1. rhombohedral K3AuSe2 [R-3c]: ωB97X theoretical VBM–CBM gap 7.23 eV
2. hexagonal NbWS2Te2 [P-6m2]: rVV10 volume 22.9 Å^3/atom
3. Pb4AtI7 [Cm]: r2SCAN+rVV10 mean At–neighbor distance (3 nearest neighbors) 3.300 Å, mean I–neighbor distance (3 nearest neighbors) 3.238 Å
4. W3Mo3Al2 [Pmm2]: HSE06 theoretical VBM–CBM gap 0.00 eV
5. tetragonal Ru2CoPtNi2Al6 [I4mm]: HSE06 theoretical VBM–CBM gap 0.00 eV
6. tetragonal MgBeZn2O4 [I-42m]: r2SCAN+rVV10 directionally averaged hole effective mass (harmonic mean) 0.923 m₀
7. Al4GaN3O3 [Pmm2]: r2SCAN50 theoretical VBM–CBM gap 7.92 eV
8. GaAl2As3 [Pmn21]: PET-OMat-S (machine-learned potential) (remark: without LO-TO splitting) maximum zone-center phonon frequency (no LO-TO splitting) 365 cm^-1